First-principles data

We ran r²SCAN on HSE06 geometries on a Ti–P defect pair (Ti_Si–P_C) in 4H-carborundum in P63mc, No. 186 (4H polytype, charge 0, spin 1/2, on the quasi-cubic site of C and the quasi-cubic site of Si, about Cs symmetry, nucleus: Ti with 4 C at 1.97 to 2.40 Å, 1 P at 2.36 Å and 1 Si at 2.63 Å, part of the defect and with the most spin) (remark: not fully relaxed) and found that its spin-up minus spin-down electron count in the atom's Voronoi cell is 0.644 electrons.

When a F–Nb defect pair (F_i–Nb_Hf) in baddeleyite-type hafnium(IV) oxide (charge +1, spin 1/2, about C1 symmetry, nucleus: Hf with 7 O at 2.05 to 2.26 Å, 3.01 Å from the atom with the most spin) is calculated with DD-PBE0 on HSE06 geometries, the spin-up minus spin-down electron count in the atom's Voronoi cell is -0.006 electrons.